{"compound": "O vacancy in the near-interface region of amorphous Al2O3 on (001)-oriented bixbyite In2O3", "system": "2.4 Å into the bixbyite In2O3 from interface 1, at a site bonded to 4 In", "method": "r²SCAN", "remark": "one site in one model; shallow levels aren't counted", "most stable charge state from the valence-band maximum to the conduction-band minimum of bixbyite In2O3 [e]": 2}